N-MoO2Br* on amorphous Si3N4 (4.3 NH2 nm⁻², 4.3 NH nm⁻²) formed from MoO2Br2 and N-H* by HBr elimination, reaction MoO2Br* + H2 → MoHO2* + HBr, 1.16 nm² periodic slab, gas held at 10 Pa | transition-state theory on r2SCAN+rVV10 (remark: not checked against measurements; its edge-sharing tetrahedra may be unusually reactive; one patch of a glass that a learned potential made; the adsorbed by-product has given its proton to another atom; the precursor's own reaction is doubtful; the slab has a lower form) | log₁₀ of the net reaction rate per surface site (s⁻¹) at 150 °C, side reactions ignored -11.8 | log₁₀ of the net reaction rate per surface site (s⁻¹) at 250 °C, side reactions ignored -9.0 | log₁₀ of the net reaction rate per surface site (s⁻¹) at 350 °C, side reactions ignored -7.1 | log₁₀ of the net reaction rate per surface site (s⁻¹) at 450 °C, side reactions ignored -5.8
isolated H adatom on an unsupported 1T-SnSe2 monolayer | hybrid DFT (HSE06) (remark: depends on the cell's size; not checked against measurements) | binding energy of the free neutral atom to the sheet (positive if bound) 1.49 eV
amorphous InGaZnO4 with a surface OH density of 6.9 nm⁻², Si atom (in Cl2HSi; bonded to H and 2 Cl, and to O of the surface) of reacted SiHCl3 (split into Cl2HSi (on O) and Cl (on Ga)), surface coverage 0.86 nm⁻² | r2SCAN ΔSCF on r2SCAN+rVV10 geometries (remark: not checked against measurements; one small patch, and a learned potential made the glass; the surface is metastable, as it has a lower form; other products may be lower) | Si 2p3/2 core-level binding energy shift ΔEB referenced to Si coordinated by H and 3 Cl in the free SiHCl3 molecule -1.64 eV | initial-state part of the Si 2p3/2 shift (relative to Si bonded to H and 3 Cl in gaseous SiHCl3) -0.64 eV | final-state (screening) part of the Si 2p3/2 shift (relative to Si bonded to H and 3 Cl in gaseous SiHCl3) -1.00 eV
methyl-functionalized amorphous SiO2 (model of SiOCH) with 2.8 Si-CH3/nm² and 1.4 OH/nm², reaction O-H* + RuCpEt(CO)2 → O-RuEt(CO)2* + CpH (RuCpEt(CO)2 = dicarbonyl(cyclopentadienyl)(ethyl)ruthenium), 1.45 nm² periodic slab, gas held at 10 Pa | transition-state theory on r2SCAN+rVV10 (remark: this method missed its lab check on sticking probabilities; one patch of a glass that a learned potential made; the slab may have a lower form) | Arrhenius Ea of the reaction from the adsorbed state at 250 °C 1.16 eV | base-10 logarithm of the Arrhenius A factor for reaction from the adsorbed precursor state in s⁻¹ at 250 °C 12.8 | decadic logarithm of the rate coefficient in s⁻¹ for reaction out of the adsorbed state at 250 °C 1.7 | log10 of the reverse rate constant in s⁻¹ at 250 °C 10.5 | log10 of the reaction probability per surface collision at 250 °C -12.3
aqueous deprotonation reaction [Ru(OH)(H2O)5]⁺ → [Ru(OH)2(H2O)4] + H⁺ | LC-ωPBE-D3(BJ)/SMD//B3LYP-D4 with no outer waters and a literature proton hydration energy (remark: the same calculation in ωB97M-V/SMD missed its lab check; the method's mean absolute error on like measurements is 4.1 log units) | −log₁₀ Ka (T = 25 °C) 16.0
reaction of SnCl4 with SiH2Cl2 to form Sn(SiHCl2)Cl3 and HCl in the gas phase | r2SCAN-D4//ωB97X-D3(BJ) (remark: not checked against measurements) | activation enthalpy ΔH‡ at 298 K for the singlet pathway from isolated reactants 185.5 kJ mol⁻¹
Re single atom + V_S(top) in free-standing 1H-WS2 monolayer, as adsorbed, bottom-side approach | r2SCAN+rVV10 (remark: this method missed its lab check) | z − z_mid, with z_mid the mid-plane of the sheet -1.54 Å
the reaction cyclo[CH(SiH2)CHCHCHCH]* → cyclo[CH(SiH)CHCHCHCH]* + H* on Si-terminated CoSi2(111) | harmonic transition-state theory on rev-vdW-DF2 (remark: this method missed its lab check on barriers) | log10 k_fwd (s⁻¹) at 200 °C 11.6 | log10 k_fwd (s⁻¹) at 300 °C 12.0 | log10 k_fwd (s⁻¹) at 400 °C 12.3 | log10 of the reverse rate constant in s⁻¹ at 300 °C, per site at unit coverages 7.5
free-standing (110) film of 3 cation layers cut from zinc blende (F-43m) ZnO, pristine surface, indexed using lattice parameters 4.5, 4.5 and 4.5 Å | HSE06 on r2SCAN+rVV10 geometries (remark: this method missed its lab check; the k-mesh can miss a band edge) | average bulk-referenced IP of the two surfaces 6.71 eV
aqueous cleavage of the Ge-O bond of GeH2(SiH3)-OH (a cluster model of SiGe) by OH⁻, microsolvated by 3 extra waters, 1 mol/L etchant, associative route | LC-ωPBE-D3(BJ)/SMD//B3LYP-D4 (remark: this method missed its lab check) | free energy of the pre-reaction complex with respect to the isolated reactants at 25 °C 16.5 kJ mol⁻¹ | Gibbs free energy of the first transition state (Ge-O bond formation and H transfer) relative to the separated reactants at 25 °C 43.9 kJ mol⁻¹ | G_rel of the intermediate (adduct, 25 °C, separated reactants as reference) 38.3 kJ mol⁻¹ | free energy of the second transition state (Ge–O bond breaking and hydrogen transfer) with respect to the isolated reactants at 25 °C 42.9 kJ mol⁻¹ | relative free energy of the product complex (PC) at 25 °C, with the sum of the isolated reactants set to zero 19.8 kJ mol⁻¹
amorphous GaZnO_x (Ga/Zn = 1/2), Zn atom (bonded to 5 O; 2.64 Å from the defect) at interstitial H (charge +1; as a hydroxyl; nearest metals Ga at 2.4 Å, Zn at 2.5 Å, Zn at 2.6 Å, Ga at 2.8 Å and Zn at 3.1 Å) | DFT (r2SCAN) (remark: not checked against measurements; a learned potential made the glass; without the cell's charged background, about 0.2 eV higher per unit of positive charge; with the core hole its sign may differ) | ΔEB(Zn 1s, initial state) with respect to the pristine-film Zn average 0.32 eV | initial-state contribution to the Zn 1s binding energy shift, referenced to the same atom with no defect present 0.52 eV
polar orthorhombic (Pca21) ZrO2 with Ga on 3.12% of the cation sites and Nb on 3.12% of the cation sites, stress-free, one quasi-random Zr30GaNbO64 cell, single domain, axis 1 the long one and 3 along the polarization as counted from fluorite | r2SCAN+rVV10 | clamped-ion piezoelectric constant e33 0.65 C/m² | internal-relaxation part of the piezoelectric stress coefficient e33 -2.46 C/m² | clamped-ion elastic constant C33 428 GPa